Computed values

the aqueous cleavage of the Ge-O bond of Ge(OH)3-OGe(OH)3 (a cluster model of GeO2) by oxalic acid (3 further explicit waters, etchant at 1 mol/L, associative path) was studied in ωB97M-V/C-PCM//B3LYP-D4 (remark: this method missed its lab check), where its Gibbs free energy barrier at 25 °C (largest rise from the reactants or any preceding minimum) equals 69.6 kJ/mol and its log10 of the per-bond transition state theory rate in s⁻¹ at 25 °C in 1 M etchant equals 0.6.
Si-N bond breaking by H2O (HF-assisted, aqueous, Si3N4 cluster model Si(NHSiH3)3-NH2) (3 additional explicit water molecules, 1 M etchant, associative mechanism) was studied in ωB97M-V/C-PCM//B3LYP-D4 (remark: this method missed its lab check; another of the molecules may react from a side branch more easily; ωB97M-V's Si-N barriers are far below those from measured etch rates), where its Gibbs free energy barrier at 25 °C (largest rise from the reactants or any preceding minimum) equals 45.8 kJ/mol and its log10 of the per-bond transition state theory rate in s⁻¹ at 25 °C in 1 M etchant equals 4.8.
hydrolysis of the Ge-O bond of GeF3-OSi(OH)3 under acidic conditions with H3O⁺ in aqueous solution (cluster model of a silicate of Ge) (3 additional explicit water molecules, 1 M etchant, associative mechanism) was studied in ωB97M-V/SMD//B3LYP-D4 (remark: this method missed its lab check), where its Gibbs free energy barrier at 25 °C (largest rise from the reactants or any preceding minimum) equals 35.8 kJ/mol, its log10 of the per-bond transition state theory rate in s⁻¹ at 25 °C in 1 M etchant equals 6.5 and its dilute-limit log k at 25 °C (k = second-order Eyring rate constant per bond in M⁻¹ s⁻¹) equals 6.5.
In-N bond breaking by acid hydrolysis (H3O⁺, aqueous) in the InF2(H2O)-NHIn(OH)2(H2O) cluster model of InN (hydrolysis reaction, 3 additional explicit waters, etchant concentration 1 mol/L) was studied in ωB97M-V/SMD//B3LYP-D4 (remark: this method missed its lab check; the metal has fewer neighbors than in many solids, so may react far more easily than its film; the metal may hold too few waters; ωB97M-V's barriers on metals are below measured ones; forms with a further bridge, which can be much lower, were left out), where its Gibbs free energy barrier at 25 °C (largest rise from the reactants or any preceding minimum) equals 76.7 kJ/mol and its log10 of the per-bond transition state theory rate in s⁻¹ at 25 °C in 1 M etchant equals -0.6.